TiTa2Nb3 [P4/mmm], +1.5% uniaxial strain along [110] | hybrid DFT (HSE06) | calculated bandgap 0.0 eV